Computed values

AsClF4 (space group P1) | r2SCAN+rVV10 | splitting between the top two valence bands at the VBM 0.69 eV | minimum energy separation to the next conduction band for states near the CBM 3.68 eV | closest approach in energy of the top valence band to the next lower band around the VBM 0.52 eV